Relaxed structures from a DFT study of atomic H adsorbed on Si-terminated Mo3Si(110) precovered with 3.7 PF3 per nm²

They can include metastable forms and reference structures, such as a clean host or a free molecule. Learned potentials proposed many of the starting structures, and made any amorphous part.

A slab (F15HMo48P5Si24), relaxed in rev-vdW-DF2 with the first 32 atoms held:
93
Lattice="11.9807 0 0 -3.9936 11.2955 0 0 0 22.5" pbc="T T F"
Si 5.99 0 6
Si 9.984 1.412 6
Si 1.997 2.824 6
Si 5.99 4.236 6
Si -1.997 5.648 6
Si 1.997 7.06 6
Si 5.99 8.472 6
Si -1.997 9.884 6
Mo 0.499 0.706 6.865
Mo 3.494 0.706 6.865
Mo -0.499 3.53 6.865
Mo 8.486 3.53 6.865
Mo 4.493 6.354 6.865
Mo 7.488 6.354 6.865
Mo 0.499 9.178 6.865
Mo 3.494 9.178 6.865
Mo 7.987 0.706 7.729
Mo 5.99 2.118 7.729
Mo 3.994 3.53 7.729
Mo 1.997 4.942 7.729
Mo 0 6.354 7.729
Mo -1.997 7.766 7.729
Mo 7.987 9.178 7.729
Mo 5.99 10.589 7.729
Mo 1.498 2.118 8.594
Mo 10.483 2.118 8.594
Mo 6.489 4.942 8.594
Mo 9.485 4.942 8.594
Mo 2.496 7.766 8.594
Mo 5.491 7.766 8.594
Mo -1.498 10.589 8.594
Mo 1.498 10.589 8.594
Si 0.009 0.004 9.426
Si 3.996 1.408 9.443
Si 7.988 2.833 9.426
Si -0.002 4.234 9.422
Si 3.995 5.655 9.442
Si 7.982 7.06 9.443
Si 0.006 8.475 9.442
Si 3.992 9.881 9.436
Mo 9.424 0.62 10.311
Mo 6.545 0.79 10.321
Mo 5.405 3.477 10.31
Mo 2.583 3.585 10.308
Mo 1.442 6.275 10.309
Mo -1.475 6.454 10.308
Mo -2.517 9.079 10.31
Mo 6.55 9.258 10.321
Mo 0.008 2.119 11.137
Mo 9.983 3.538 11.137
Mo 4.015 7.769 11.147
Mo 1.992 9.199 11.147
Mo 1.999 0.697 11.159
Mo 7.978 4.941 11.16
Mo 5.992 6.344 11.152
Mo -0.01 10.587 11.152
Mo 7.575 2.245 12.032
Mo 0.4 4.802 12.013
Mo 7.579 10.713 12.033
Mo 4.4 1.98 12.255
Mo 3.573 5.072 12.266
Mo 8.387 7.633 12.254
Mo -0.404 7.882 12.266
Mo 4.438 10.513 12.339
Si 9.955 1.37 12.649
Si 1.921 6.954 12.64
H 3.333 8.95 12.555
Si 6.042 0.089 12.668
Si 2.044 2.932 12.659
Si 5.929 4.129 12.673
Si -1.911 5.728 12.658
Si 6.057 8.551 12.668
Si -2.077 9.791 12.673
P 4.217 1.6 14.612
P 3.631 5.411 14.631
P 8.091 7.335 14.613
P -0.109 8.046 14.631
P 4.579 10.728 14.691
F 3.766 0.149 15.058
F 6.864 6.442 15.063
F 3.991 6.867 15.138
F 1.139 8.873 15.143
F 8.07 0.745 15.413
F 5.975 10.635 15.426
F 3.157 2.37 15.507
F 2.36 5.174 15.531
F 9.163 6.578 15.504
F 0.091 6.768 15.53
F 5.445 1.761 15.586
F 4.667 4.648 15.554
F 7.853 8.549 15.587
F -1.178 8.766 15.554
F 3.804 9.688 15.59

A slab (F15HMo48P5Si24), relaxed in rev-vdW-DF2 with the first 32 atoms held:
93
Lattice="11.9807 0 0 -3.9936 11.2955 0 0 0 22.5" pbc="T T F"
Si 5.99 0 6
Si 9.984 1.412 6
Si 1.997 2.824 6
Si 5.99 4.236 6
Si -1.997 5.648 6
Si 1.997 7.06 6
Si 5.99 8.472 6
Si -1.997 9.884 6
Mo 0.499 0.706 6.865
Mo 3.494 0.706 6.865
Mo -0.499 3.53 6.865
Mo 8.486 3.53 6.865
Mo 4.493 6.354 6.865
Mo 7.488 6.354 6.865
Mo 0.499 9.178 6.865
Mo 3.494 9.178 6.865
Mo 7.987 0.706 7.729
Mo 5.99 2.118 7.729
Mo 3.994 3.53 7.729
Mo 1.997 4.942 7.729
Mo 0 6.354 7.729
Mo -1.997 7.766 7.729
Mo 7.987 9.178 7.729
Mo 5.99 10.589 7.729
Mo 1.498 2.118 8.594
Mo 10.483 2.118 8.594
Mo 6.489 4.942 8.594
Mo 9.485 4.942 8.594
Mo 2.496 7.766 8.594
Mo 5.491 7.766 8.594
Mo -1.498 10.589 8.594
Mo 1.498 10.589 8.594
Si 3.996 1.415 9.431
Si 7.997 2.829 9.428
Si -0.001 4.235 9.449
Si 3.995 5.659 9.428
Si 7.988 7.061 9.418
Si -0.005 8.48 9.441
Si 3.993 9.882 9.449
Si -3.984 11.294 9.441
Mo 9.468 0.599 10.308
Mo 6.555 0.779 10.319
Mo 5.43 3.444 10.309
Mo 2.543 3.616 10.319
Mo 1.402 6.302 10.308
Mo -1.444 6.427 10.312
Mo -2.55 9.102 10.32
Mo 6.541 9.253 10.312
Mo 2.014 0.723 11.144
Mo 7.996 4.951 11.142
Mo 5.995 6.366 11.141
Mo 0.009 10.612 11.145
Mo 0.004 2.11 11.152
Mo 9.991 3.52 11.154
Mo 3.981 7.769 11.153
Mo 1.987 9.179 11.153
Mo 7.577 2.234 12.027
Mo 3.573 5.065 12.027
Mo 8.354 7.58 12.164
Mo 4.436 2.039 12.309
Mo 0.405 4.8 12.264
Mo -0.414 7.912 12.253
Mo 4.389 10.454 12.264
Mo 7.597 10.719 12.253
Si -2.044 9.818 12.638
Si 6.019 0.076 12.671
Si 9.903 1.321 12.665
Si 2.058 2.877 12.671
Si 5.95 4.18 12.65
Si -1.939 5.746 12.666
Si 1.937 6.955 12.665
Si 6.063 8.56 12.666
H 8.393 7.634 13.885
P 0.24 4.468 14.627
P -0.31 8.273 14.619
P 4.129 10.189 14.627
P 7.9 10.94 14.62
P 4.583 2.25 14.672
F 1.152 0.509 15.085
F -0.231 3.032 15.094
F 2.936 9.262 15.092
F 0.096 9.729 15.082
F 5.981 2.184 15.406
F 4.052 3.546 15.403
F 10.821 0.385 15.522
F -0.803 5.267 15.515
F 0.743 7.506 15.524
F 5.232 9.479 15.517
F 7.853 0.111 15.588
F 3.833 1.189 15.565
F 1.474 4.626 15.591
F -1.548 8.078 15.567
F 8.124 9.707 15.569

A slab (F15HMo48P5Si24), relaxed in rev-vdW-DF2 with the first 32 atoms held:
93
Lattice="11.9807 0 0 -3.9936 11.2955 0 0 0 22.5" pbc="T T F"
Si 5.99 0 6
Si 9.984 1.412 6
Si 1.997 2.824 6
Si 5.99 4.236 6
Si -1.997 5.648 6
Si 1.997 7.06 6
Si 5.99 8.472 6
Si -1.997 9.884 6
Mo 0.499 0.706 6.865
Mo 3.494 0.706 6.865
Mo -0.499 3.53 6.865
Mo 8.486 3.53 6.865
Mo 4.493 6.354 6.865
Mo 7.488 6.354 6.865
Mo 0.499 9.178 6.865
Mo 3.494 9.178 6.865
Mo 7.987 0.706 7.729
Mo 5.99 2.118 7.729
Mo 3.994 3.53 7.729
Mo 1.997 4.942 7.729
Mo 0 6.354 7.729
Mo -1.997 7.766 7.729
Mo 7.987 9.178 7.729
Mo 5.99 10.589 7.729
Mo 1.498 2.118 8.594
Mo 10.483 2.118 8.594
Mo 6.489 4.942 8.594
Mo 9.485 4.942 8.594
Mo 2.496 7.766 8.594
Mo 5.491 7.766 8.594
Mo -1.498 10.589 8.594
Mo 1.498 10.589 8.594
Si 0.002 0.002 9.442
Si 3.997 1.416 9.437
Si 7.998 2.82 9.437
Si 0.009 4.23 9.435
Si 3.996 5.654 9.428
Si 7.983 7.056 9.43
Si -0.004 8.479 9.434
Si 3.986 9.88 9.433
Mo 9.453 0.603 10.325
Mo 6.554 0.781 10.326
Mo 5.453 3.429 10.315
Mo 2.551 3.611 10.325
Mo 1.41 6.297 10.308
Mo -1.41 6.414 10.306
Mo -2.557 9.102 10.315
Mo 6.516 9.282 10.313
Mo 10.003 3.537 11.118
Mo 7.998 4.946 11.139
Mo 5.984 6.354 11.139
Mo 1.975 9.17 11.149
Mo 0.003 10.603 11.144
Mo 2.005 0.716 11.153
Mo -0.001 2.11 11.155
Mo 3.976 7.766 11.157
Mo 3.585 5.064 12.034
Mo 8.397 7.645 12.025
Mo 7.631 2.282 12.074
Mo 4.347 10.405 12.226
Mo 4.439 2.038 12.315
Mo 0.417 4.785 12.255
Mo -0.427 7.901 12.264
Mo 7.567 10.716 12.306
Si -2.043 9.836 12.644
Si 6.011 0.08 12.665
Si 9.921 1.333 12.666
Si 2.066 2.867 12.673
Si 5.959 4.171 12.668
Si -1.946 5.749 12.653
Si 1.929 6.947 12.668
Si 6.075 8.543 12.656
H 8.718 1.976 13.658
P 0.214 4.381 14.608
P -0.394 8.2 14.638
P 4.043 10.117 14.58
P 4.559 2.221 14.681
P 7.834 10.813 14.671
F -0.255 2.928 15.031
F 2.791 9.265 15.035
F 1.08 0.344 15.213
F -0.056 9.646 15.18
F 5.934 2.106 15.446
F 4.049 3.524 15.416
F 3.756 1.169 15.538
F -0.85 5.145 15.504
F -1.672 7.93 15.518
F 5.093 9.325 15.47
F 8.032 9.519 15.545
F 7.845 0.042 15.558
F 10.739 0.213 15.588
F 1.431 4.519 15.599
F 0.64 7.426 15.554

A slab (F15HMo48P5Si24), relaxed in rev-vdW-DF2 with the first 32 atoms held:
93
Lattice="11.9807 0 0 -3.9936 11.2955 0 0 0 22.5" pbc="T T F"
Si 5.99 0 6
Si 9.984 1.412 6
Si 1.997 2.824 6
Si 5.99 4.236 6
Si -1.997 5.648 6
Si 1.997 7.06 6
Si 5.99 8.472 6
Si -1.997 9.884 6
Mo 0.499 0.706 6.865
Mo 3.494 0.706 6.865
Mo -0.499 3.53 6.865
Mo 8.486 3.53 6.865
Mo 4.493 6.354 6.865
Mo 7.488 6.354 6.865
Mo 0.499 9.178 6.865
Mo 3.494 9.178 6.865
Mo 7.987 0.706 7.729
Mo 5.99 2.118 7.729
Mo 3.994 3.53 7.729
Mo 1.997 4.942 7.729
Mo 0 6.354 7.729
Mo -1.997 7.766 7.729
Mo 7.987 9.178 7.729
Mo 5.99 10.589 7.729
Mo 1.498 2.118 8.594
Mo 10.483 2.118 8.594
Mo 6.489 4.942 8.594
Mo 9.485 4.942 8.594
Mo 2.496 7.766 8.594
Mo 5.491 7.766 8.594
Mo -1.498 10.589 8.594
Mo 1.498 10.589 8.594
Si 0.001 0.006 9.432
Si 3.99 1.398 9.435
Si 7.986 2.831 9.442
Si -0.009 4.233 9.426
Si 3.99 5.644 9.43
Si 7.984 7.065 9.433
Si 0.011 8.472 9.449
Si 3.999 9.88 9.437
Mo 9.4 0.655 10.309
Mo 6.577 0.766 10.311
Mo 5.443 3.451 10.317
Mo 2.559 3.615 10.31
Mo 1.436 6.282 10.321
Mo -1.473 6.455 10.308
Mo -2.515 9.078 10.309
Mo 6.546 9.257 10.313
Mo 1.981 0.706 11.147
Mo -0.019 2.124 11.141
Mo 7.985 4.955 11.147
Mo 5.976 6.339 11.14
Mo 3.99 7.744 11.144
Mo 2.02 9.175 11.147
Mo 9.971 3.547 11.158
Mo 0.032 10.573 11.154
Mo 0.405 4.834 12.026
Mo 7.568 10.707 12.03
Mo 4.433 2.019 12.058
Mo 7.577 2.276 12.255
Mo 3.553 5.031 12.309
Mo 8.368 7.622 12.252
Mo -0.392 7.888 12.267
Mo 4.426 10.455 12.261
H 3.328 0.487 12.488
Si 6.027 8.523 12.639
Si 6.091 0.113 12.671
Si 9.934 1.312 12.66
Si 2.023 2.922 12.653
Si 5.929 4.196 12.671
Si -1.916 5.745 12.671
Si 1.973 6.991 12.674
Si -2.107 9.763 12.662
P 7.756 2.643 14.615
P 8.077 7.458 14.623
P -0.108 8.17 14.621
P 4.365 10.131 14.631
P 3.406 4.832 14.673
F 8.192 4.094 15.071
F 6.825 6.643 15.139
F 1.108 9.077 15.079
F 4.008 8.681 15.15
F 3.953 3.544 15.407
F 2.007 4.881 15.406
F 8.824 1.878 15.505
F 9.144 6.736 15.543
F 7.889 8.741 15.516
F -1.19 8.903 15.522
F 5.636 10.38 15.528
F 3.327 10.9 15.549
F 6.53 2.461 15.586
F 4.142 5.905 15.563
F 0.149 6.953 15.589

A slab (F15HMo48P5Si24), relaxed in rev-vdW-DF2 with the first 32 atoms held:
93
Lattice="11.9807 0 0 -3.9936 11.2955 0 0 0 22.5" pbc="T T F"
Si 5.99 0 6
Si 9.984 1.412 6
Si 1.997 2.824 6
Si 5.99 4.236 6
Si -1.997 5.648 6
Si 1.997 7.06 6
Si 5.99 8.472 6
Si -1.997 9.884 6
Mo 0.499 0.706 6.865
Mo 3.494 0.706 6.865
Mo -0.499 3.53 6.865
Mo 8.486 3.53 6.865
Mo 4.493 6.354 6.865
Mo 7.488 6.354 6.865
Mo 0.499 9.178 6.865
Mo 3.494 9.178 6.865
Mo 7.987 0.706 7.729
Mo 5.99 2.118 7.729
Mo 3.994 3.53 7.729
Mo 1.997 4.942 7.729
Mo 0 6.354 7.729
Mo -1.997 7.766 7.729
Mo 7.987 9.178 7.729
Mo 5.99 10.589 7.729
Mo 1.498 2.118 8.594
Mo 10.483 2.118 8.594
Mo 6.489 4.942 8.594
Mo 9.485 4.942 8.594
Mo 2.496 7.766 8.594
Mo 5.491 7.766 8.594
Mo -1.498 10.589 8.594
Mo 1.498 10.589 8.594
Si 11.975 0.001 9.433
Si 3.987 1.411 9.442
Si 7.992 2.82 9.437
Si 0.002 4.24 9.43
Si 4.005 5.657 9.435
Si 7.99 7.049 9.448
Si 0 8.481 9.426
Si 3.988 9.881 9.432
Mo 9.429 0.626 10.314
Mo 6.51 0.804 10.31
Mo 5.464 3.428 10.311
Mo 2.554 3.602 10.318
Mo 1.438 6.266 10.311
Mo -1.45 6.436 10.322
Mo -2.584 9.121 10.309
Mo 6.577 9.229 10.309
Mo 1.983 0.703 11.147
Mo 0.008 2.135 11.14
Mo 10.002 3.54 11.144
Mo 7.997 4.92 11.147
Mo 3.988 7.78 11.148
Mo 1.985 9.193 11.141
Mo 6.016 6.329 11.155
Mo -0.02 10.596 11.159
Mo -0.429 7.89 12.027
Mo 4.408 10.475 12.03
Mo 3.567 5.032 12.058
Mo 4.373 1.982 12.256
Mo 7.592 2.225 12.264
Mo 0.435 4.857 12.31
Mo 8.406 7.623 12.267
Mo 7.583 10.748 12.255
H 4.644 6.583 12.488
Si 9.948 1.361 12.64
Si 6.068 0.082 12.66
Si 2.012 2.894 12.671
Si 5.918 4.103 12.672
Si -1.94 5.693 12.674
Si 1.912 7.003 12.654
Si 6.068 8.616 12.661
Si -2.062 9.775 12.672
P 4.082 1.693 14.616
P 7.878 2.388 14.634
P 8.234 7.256 14.622
P 7.632 11.068 14.626
P 0.574 5.056 14.674
F 2.854 0.806 15.074
F 7.801 5.803 15.082
F -0.009 1.223 15.151
F 9.126 3.207 15.155
F 1.972 4.983 15.408
F 0.045 6.349 15.413
F 5.155 0.935 15.506
F 8.067 1.105 15.529
F 7.17 8.02 15.518
F -3.313 10.301 15.547
F 6.358 10.81 15.515
F 3.853 2.911 15.587
F 6.806 3.109 15.553
F -0.179 3.991 15.559
F -2.518 7.436 15.592
